ωB97X-D3(BJ) run on formation of Ta(CH3O)4(HCHO) and H2O from Ta(CH3O)5 and OH via gas-phase abstraction finished: Hirshfeld charge q(Ta) in the first product = 0.88 e, distance between the newly bonded O and H atoms in the second product = 0.96 Å, O–H Mayer bond order in the second product (new bond) = 1.00, charge on the oxygen centre in the second product by Hirshfeld partitioning = -0.33 e
r2SCAN+rVV10 run on substrate-free Hf0.5Zr0.5O2 film 6 cation layers thick, cut parallel to the (-111) plane of the monoclinic P21/c crystal, Hf and Zr in alternate planes, bare, 1 Ba on Hf sites and 1 O vacancy per 44 Å² cell, dopants in the second cation layer (remark: not checked against measurements) finished: dopant-induced mean bond-vector change of cation layer 1 (layers counted from the face near the dopants) = 0.76 Å, dopant-induced mean bond-vector change of cation layer 2 (layers counted from the face near the dopants) = 0.83 Å, dopant-induced mean bond-vector change of cation layer 3 (layers counted from the face near the dopants) = 0.21 Å, dopant-induced mean bond-vector change of cation layer 4 (layers counted from the face near the dopants) = 0.05 Å, dopant-induced mean bond-vector change of cation layer 5 (layers counted from the face near the dopants) = 0.02 Å, dopant-induced mean bond-vector change of cation layer 6 (layers counted from the face near the dopants) = 0.01 Å
DFT (r2SCAN) run on amorphous In-Ga-Zn oxide (In:Ga:Zn = 2:3:1), O atom (bonded to 1 In and 2 Ga; 3.22 Å from the defect) at an O vacancy (charge +2; the missing O was bonded to 2 In and 2 Zn; nearest metals In at 1.8 Å, Zn at 2.0 Å, Zn at 2.3 Å, In at 3.0 Å and Ga at 3.3 Å) (remark: not checked against measurements; a learned potential made the glass; without the cell's charged background, about 0.2 eV higher per unit of positive charge; with the core hole its sign may differ) finished: ΔEB(O 1s, initial state) with respect to the pristine-film O average = 0.21 eV, O 1s BE shift (initial state only, same atom, defective minus pristine) = -0.06 eV
hybrid DFT (HSE06) run on alpha-Al2O3 (space group R-3c), Ta on Al's site, charge -3, spin 1/2, about C1 symmetry, nucleus: Al with 4 O at 1.80 to 2.12 Å, 2.67 Å from the atom with the most spin (remark: this charge is never the stable one; the isotropic part lacks core polarization) finished: isotropic ²⁷Al HFCC = 19.6 MHz, ²⁷Al anisotropic hyperfine constant b (A∥ = a + 2b) = 7.33 MHz
r2SCAN with half a core hole run on InGaZnO4 in a low-density amorphous state at 4.75 g/cm³, O atom (neighbours Ga at 1.82 Å (which has 4 O), Ga at 1.85 Å (4 O), In at 2.15 Å (5 O); 3.75 Å from the defect) at an O vacancy (charge +2; the missing O was bonded to 1 In, 1 Ga and 2 Zn; nearest metals Zn at 1.9 Å, Ga at 2.2 Å, In at 2.6 Å, Zn at 2.7 Å and Zn at 3.0 Å) (remark: such values missed their lab check; a learned potential made the glass; includes a lasting rearrangement of the glass) finished: O K-edge onset energy relative to that of the same atom in the defect-free cell = -0.53 eV, E_centroid(with defect) − E_centroid(without defect) for the same atom's O K-edge absorption = 0.37 eV
ωB97M-V/SMD//B3LYP-D4 run on breaking of the Si-O bond in a cluster model of SiO2, SiF3-OSiH3, on reaction with H3PO4 in the aqueous phase, no further explicit waters, etchant at 1 mol/L, associative path (remark: this method missed its lab check) finished: activation free energy at 25 °C (largest rise from the reactants or any earlier minimum) = 56.0 kJ/mol, log10 of the pseudo-first-order Eyring rate constant per bond in s⁻¹ at 25 °C and 1 mol/L etchant = 3.0, log_10 of the second-order transition-state theory rate constant per bond in M⁻¹ s⁻¹ (25 °C, dilute limit) = 3.0
optB86b-vdW on r2SCAN geometries run on Ti5Si3 (space group P63/mcm), Bi on Si's site, rich limits set by the pure elements or spontaneous vacancies, ignoring other compounds (remark: not checked against measurements) finished: defect formation energy of dissolved Bi, Ti-rich chemical potentials, bulk Bi reference = 0.13 eV, defect formation energy of dissolved Bi, Si-rich chemical potentials, bulk Bi reference = 2.20 eV
LDA on r2SCAN+rVV10 geometries run on wurtzite Al0.67Sc0.33N(0001) thin-film capacitor with its top and bottom Pt(111) electrodes shorted together, N = 8 cation planes, ordered alloy, minority cation in zigzag chains, fcc Pt strained to the film, abrupt monodomain model, Nb monolayer substituted for the interfacial electrode plane at the top, polarization directed at the top interface (remark: not checked against measurements; an electrode reconstructed) finished: shift of the electron Schottky barrier at the upper interface relative to the unmodified interface = -0.50 eV
DFT (r2SCAN) run on Si, As–Si complex (As(Si)–Si(i)), spin magnetic moments of 1 and 0 μB in charge states 0 and -1, respectively (remark: it has rearranged away from the named sites; one vibration describes it poorly; such values missed their lab check) finished: SHR in charge state 0, from the geometry of charge state -1 = 11, accepting-mode phonon energy ħΩ for charge state 0, along the 0/-1 configuration coordinate = 10 meV, SHR in charge state -1, from the geometry of charge state 0 = 11, accepting-mode phonon energy ħΩ for charge state -1, along the 0/-1 configuration coordinate = 10 meV
r2SCAN+rVV10 run on clean anatase TiO2(101), band of the antisymmetric Mo-O stretch of O bonded to Mo and Ti (one mode per cell) at the reacting site after the step MoO2Cl* → MoO2* + Cl* (earlier: MoO2Cl2 dissociates at its bond to Cl), simulation cell of 1.2 nm² (remark: the product may have lower forms) finished: mean bond length ⟨r⟩ of the stretching bonds = 1.800 Å, k∥ (Cartesian, interatomic, along the bond) = 27.6 eV/Å²
harmonic transition-state theory on RPBE//rev-vdW-DF2 run on the reaction Al(CH3)2Cl* → Al(CH3)2* + Cl* on Al/Sc-terminated Al3Sc(111) precovered with 16.4 Al per nm², 1.16 nm² cell (remark: the surface itself rearranges; may be too fast, as any rise to the separated fragments isn't counted) finished: log10 of the reaction probability per incident gas molecule at 300 °C = -2.1
optB88-vdW//rev-vdW-DF2 run on AlI3(ads) on θ-CuAl2(001) (Al-term., 8.2 Cl/nm² preadsorbed), A = 1.46 nm² (remark: the same calculation in rev-vdW-DF2 missed its lab check on clean surfaces; the surface itself rearranges; the layer rearranges into a higher form than its reference, and a lower one may exist) finished: E_ads (negative if bound) = -1.27 eV
LAK on r2SCAN geometries run on In-Ga-O in the amorphous phase (In:Ga at. ratio 3:1), O atom (bonded to 4 In; 3.02 Å from the defect) at an O vacancy (charge +2; the missing O was bonded to 4 In; nearest metals In at 2.1 Å, In at 2.2 Å, In at 2.4 Å, In at 2.6 Å and In at 3.5 Å) (remark: such values missed their lab check; a learned potential made the glass; the structure isn't a minimum in HSE06) finished: NQCC C_Q for ¹⁷O = -1.84 MHz
DFT (r2SCAN) run on CuI (space group F-43m), [110] tensile deformation with full transverse and shear relaxation (remark: past the first instability in r2SCAN) finished: effective elastic modulus of the slowest sound wave at tensile strain ε = 17.5% = 1.9 GPa
hybrid DFT (HSE06) run on C-type Y2O3, Al–Ge complex (Al(Y)–Ge(Y)), charge 0, spin 1/2, on the Y site with 6 O at a mean 2.28 Å and the Y site with 6 O at a mean 2.28 Å, about C1 symmetry, nucleus: O with 1 Ge at 1.89 Å and 3 Y at 2.37 to 2.47 Å, 1.89 Å from the atom with the most spin (remark: this charge is never the stable one) finished: integrated p spin density inside the atomic PAW sphere = 0.081 electrons
DFT (PBEsol) run on Au diffusion along the coincidence interface of Rh(111) with O-terminated α-quartz SiO2(0001), domain-matched at 13:4 surface unit cells, 13.9° twist, SiO2 carrying strains of -1.5% and -1.5% (remark: the same calculation in r2SCAN missed its lab check; an idealized interface) finished: migration energy of the Au–vacancy pair on Rh sites along [-101] = 2.67 eV, migration energy of the Au–vacancy pair on Rh sites along [1-21] = 2.67 eV, energy barrier for Au interstitial or interstitialcy migration along [-101] = 2.34 eV, energy barrier for Au interstitial or interstitialcy migration along [1-21] = 2.34 eV
HSE06-D3(BJ)//r2SCAN+rVV10 run on α-cristobalite SiO2(101) surface with a single-silanol density of 4.9 nm⁻², reaction O-Ta(NMe2)4* + O3 → O-Ta(NMe2)3(NMeCH2-OOOH)* (oxidant's insertion; following O-H* + Ta(NMe2)5 → O-Ta(NMe2)4* + HNMe2; the grafted Ta is bonded to one O of the surface), surface supercell of 1.63 nm² (remark: not checked against measurements; a higher saddle may lie on the way; a spin crossing wasn't calculated; one determinant describes ozone poorly) finished: TS energy vs. separated reactants = -0.60 eV, reverse activation barrier with an intermediate as starting state = 1.80 eV
r2SCAN+rVV10 run on (010)-oriented freestanding β-Ga2O3 (C2/m) film 10 cation layers thick, hkl in the 12.2 × 3.0 × 5.8 Å cell setting, 2 H2O/69 Å² adsorbed on each face (remark: not checked against measurements; sensitive to the arrangement of H) finished: cation Bader charge averaged over cation layer 7 (layer 1 at the face with the higher vacuum level) = 1.96 e, cation Bader charge averaged over cation layer 8 (layer 1 at the face with the higher vacuum level) = 1.95 e, cation Bader charge averaged over cation layer 9 (layer 1 at the face with the higher vacuum level) = 1.95 e, cation Bader charge averaged over cation layer 10 (layer 1 at the face with the higher vacuum level) = 1.89 e
hybrid DFT (HSE06) run on 4H-SiC, antisite C on the Si sublattice adjacent to a substitutional vanadium impurity at the Si site, 4H polytype, charge 0, spin 1/2, on the quasi-cubic site of Si and the quasi-cubic site of Si, about C1 symmetry, nucleus: C with 3 Si at 1.87 to 1.88 Å and 1 V at 1.99 Å, 1.99 Å from the atom with the most spin finished: smallest-magnitude principal value of the ¹³C hyperfine tensor = -17.7 MHz, intermediate-magnitude principal value of the ¹³C hyperfine tensor = -20.0 MHz, largest-magnitude principal component of the carbon-13 HFC tensor = -21.4 MHz, part of the ¹³C hyperfine constant a_iso due to core-electron spin polarization = 3.21 MHz
PBEsol ΔSCF on r2SCAN+rVV10 geometries run on bare NiSi(010), in the setting Pnma, whose b is the shortest axis, C atom (bonded to 3 H and C; one of 3 alike) of intact adsorbed tBuOH, coverage 0.89 per nm² (remark: its lab check passed, but had no case like this; the thin slab distorts; the surface is metastable, as it has a lower form; the hole is probably overscreened in this small cell) finished: C 1s core-level binding energy relative to EF (calibrated against one experimental peak) = 285.33 eV
r2SCAN-D4//ωB97X-D3(BJ) run on gaseous MnCp(CO)(N2)⁻, doublet, anion of: carbonyl(cyclopentadienyl)(dinitrogen)manganese (remark: the quartet is spin-contaminated, so the true gap may differ much) finished: electronic energy of the quartet relative to the doublet = 0.90 eV
r2SCAN on r2SCAN+rVV10 geometries run on hydroxylated monoclinic HfO2(-111), with 2.3 terminal OH and 2.3 bridging OH per nm², Cl atom (bonded to Hf of the surface) of reacted WCl6 (split into Cl5W (on Hf and O) and Cl (on Hf)), coverage 0.76 per nm² (remark: other products may be lower) finished: ground-state partial charge on Cl from Bader analysis = -0.69 e, Bader charge on core-ionised Cl, counting the hole's positive charge = 0.04 e, Bader electrons gained by the adsorbate upon core-hole creation (overestimates the charge transfer) = 0.20
transition-state theory with Eckart tunneling on ωB97M-V//ωB97X-D3(BJ) run on the gas-phase protolysis Ta(CH3O)3F2 + CH3OH → Ta(CH3O)4F + HF (remark: this method missed its lab check on rates; a lower saddle may exist) finished: log₁₀ of the rate coefficient in cm³ molecule⁻¹ s⁻¹ at 100 °C in the high-pressure limit = -16.1, log₁₀ of the rate coefficient in cm³ molecule⁻¹ s⁻¹ at 200 °C in the high-pressure limit = -15.8, log₁₀ of the rate coefficient in cm³ molecule⁻¹ s⁻¹ at 300 °C in the high-pressure limit = -15.6, log₁₀ of the rate coefficient in cm³ molecule⁻¹ s⁻¹ at 400 °C in the high-pressure limit = -15.5
rev-vdW-DF2 run on OC(O)CC(O)O on Ir(100) finished: net Bader charge of the adsorbate = -1.28 e, ΔWF on adsorption, 1.19 nm² per adsorbate = 0.76 eV, highest harmonic vibrational frequency of the adsorbate = 1778 cm-1
DD-PBE0 on HSE06 geometries run on hexagonal La2O3 (space group P-3m1), Al on La's site next to a vacancy of O, charge -2, spin 1, on the O site with 4 La at a mean 2.39 Å, about C1 symmetry, nucleus: La with 7 O at 2.32 to 2.78 Å, 3.84 Å from the atom with the most spin (remark: hardly checked against measurements for such a metal; the ground state is unsure; probably depends on the cell's size; the orbital term is left out, and may be large; the isotropic part lacks core polarization) finished: isotropic hyperfine constant a_iso of ¹³⁹La = 18.5 MHz, b(¹³⁹La) (A∥ = a_iso + 2b) = -0.31 MHz
DFT (r2SCAN) run on TiSi (space group Pnma), vacancy-mediated Pt diffusion, replacing titanium, paired with a titanium vacancy, with b < c < a (remark: not checked against measurements) finished: vacancy–solute binding energy, positive for attraction = 0.58 eV
DFT (r2SCAN) run on one H sitting in an O vacancy of amorphous In-Ti oxide having In:Ti = 5:1, q = +1, H–In = 1.92 and 2.09 Å, nearest O at 2.61 Å from H (remark: a learned potential made the glass; this method's wavenumbers just missed their lab check) finished: frequency of the highest harmonic H mode = 1331 cm-1, Bader net charge on hydrogen = -0.51 e
DFT (r2SCAN) run on In-Zn-O in the amorphous phase (In:Zn at. ratio 1:2), Zn atom (bonded to 4 O; 3.60 Å from the defect) at an O vacancy with two H 4.1 and 4.2 Å away (charge 0; as two H on metals; the missing O was bonded to 4 In; the metals nearest to the vacant site are In at 2.3 Å, In at 2.6 Å, In at 2.6 Å, In at 2.8 Å and Zn at 3.0 Å) (remark: such values missed their lab check; a learned potential made the glass) finished: zinc-67 quadrupolar coupling C_Q = 33.4 MHz, EFG asymmetry parameter η = 0.57
rev-vdW-DF2//r2SCAN+rVV10 run on solid LaCl3 (space group P63/m), etch reaction LaCl3(s) + 2 NMe3(g) → LaCl3(NMe3)2(g) (remark: only r2SCAN+rVV10 has a lab check's verdict) finished: ΔE_rxn per atom removed (overall reaction) = 0.67 eV
rev-vdW-DF2 run on H-transfer step from adsorbed CH2C(O)CHC(CH2)O to the Rh(100) surface, CH2C(O)CHC(CH2)O* → CH2C(O)CHC(CH)O* + H* finished: transition-state C–H bond length for the bond being broken = 1.61 Å, imaginary frequency of the transition state (magnitude, rigid slab) = 806 cm-1, q_Bader(ads) at the TS = -0.92 e, ZPE correction to the forward barrier = -0.16 eV
DFT (r2SCAN) run on InP, Be–P complex (Be(In)–P(In)), charge -1, Cs symmetry, local vibrational mode: the 6th highest of 13 found about its light atoms (remark: further local modes may be missing; the cell may be too small; may lie within the host's longitudinal optical band) finished: fractional contribution of the defect's phosphorus atom to the kinetic energy of the mode = 0.30, proportion of the vibrational mode's kinetic energy localised on the phosphorus neighbour with the greater share among the 2 at 2.32 Å from the defect's phosphorus = 0.24, fraction of the mode's kinetic energy on a P atom 2.32 Å from the defect P (smaller fraction of 2 such atoms) = 0.23, kinetic energy fraction of the mode localized on a P neighbor at 2.24 Å from the defect Be = 0.03, angular deviation from ⟨100⟩ of the motion of the phosphorus atom in the defect = 5 deg
RPBE run on Cl diffusion along the Σ9 (221)[1-10] symmetric tilt grain boundary in fcc Cu (remark: the same calculation in r2SCAN missed its lab check) finished: segregation energy, E_seg, with respect to the most stable bulk site in Cu (negative for attraction) = -0.69 eV